Simulation summary

α-cristobalite SiO<sub>2</sub>(101) at a hydroxyl coverage of 4.9 nm⁻² (one OH per silanol Si), reaction O-Si(OEt)3* + N2H4 → O-Si(OEt)2(NHNH2)* + EtOH (co-reactant's ligand exchange; following O-H* + Si(OEt)4 → O-Si(OEt)3* + EtOH; the grafted Si is bonded to one O of the surface), 1.63 nm² cell; transition-state theory on HSE06-D3(BJ)//r²SCAN+rVV10 (remark: r2SCAN+rVV10 missed its lab check on barriers; a higher saddle may lie on the way); log10 of the rate of crossing the barrier in s⁻¹ (from the gas at 1 Torr, per free site, 100 °C) -6.9; log10 of the rate of crossing the barrier in s⁻¹ (from the gas at 1 Torr, per free site, 200 °C) -5.4; log10 of the rate of crossing the barrier in s⁻¹ (from the gas at 1 Torr, per free site, 300 °C) -4.3; log10 of the rate of crossing the barrier in s⁻¹ (from the gas at 1 Torr, per free site, 400 °C) -3.6; log10 of the rate constant of crossing the barrier in s⁻¹ (from the adsorbed state, 100 °C) -6.6; log10 of the rate constant of crossing the barrier in s⁻¹ (from the adsorbed state, 200 °C) -2.8